{"compound": "near-interface C vacancy at nitrided SiO2 on the polar faces of 4H-SiC", "system": "3.8 Å into the 4H-SiC from interface 1, the Si face, (0001), of 4H-SiC against nitrided SiO2", "method": "r²SCAN", "remark": "one site in one model; a metastable level in HSE06; the same calculation in HSE06 missed its lab check", "thermodynamic charge-state transition energy (0/-1) measured from the valence band top of 4H-SiC [eV]": 2.15, "thermodynamic charge-state transition energy (-1/-2) measured from the valence band top of 4H-SiC [eV]": 2.06}